At the DFT-r2SCAN level, Y2ReC2 (space group Pnma) shows an interband ε2 (3 eV) of 11 and an interband ε2 (5 eV) of 7.1.